bare Ir(111) slab, Br atom (bonded to 3 Ir of the surface; one of 2 alike) of reacted Br2 (split into 2 × Br (on Ir)), adsorbed at a surface density of 0.98 × 10¹⁴ per cm² by r2SCAN+rVV10 (remark: other products may be lower) => shortest bond length Br-Ir (to the surface) 2.60 Å, longest bond length Br-Ir (to the surface) 2.61 Å, height above the adsorbate-free surface's top heavy atom 2.1 Å